With DFT-HSE06, we obtain for C replacing O, plus added H, near the interface of an amorphous HfO2 layer on amorphous InGa3Zn2O8 (depth in a-HfO2 = 0.1 Å, relative to interface 1) (remark: one site in one model; a metastable level; the glass itself may hold the carrier; includes a wider rearrangement of the stack; its depth differs with its charge; this method missed its lab check) a transition level above valence band of amorphous InGa3Zn2O8 (+2/+1) of 2.76 eV.